Simulation summary

Crystal; Case; Method; Remark; Interatomic distance between Ca and the closest of the germanium atoms neighboring it or its unrelaxed position [angstrom]; Distance r(Ca–Ge) for the 2nd to 3rd nearest of the Ge atoms adjacent to Ca or to its site before relaxation [angstrom]; Ca–Ge distance (4th nearest Ge among the neighbors of Ca and of its original site) [angstrom]; Ca–Si distance for the 2 nearest Si atoms among the neighbors of Ca and of its initial site [angstrom]
zinc-blende GeSi; Ca dopant on a Si site, ordered model, neutral, Ca relaxed off the site; DFT (PBEsol); "rough, as its electronic state depends on the k-points; rough, as it relaxed to another structure than r2SCAN's; that move may be an artifact of one k-point; rough, as its distortion may be an artifact of one k-point"; 2.85; 2.88; 2.92; 3.18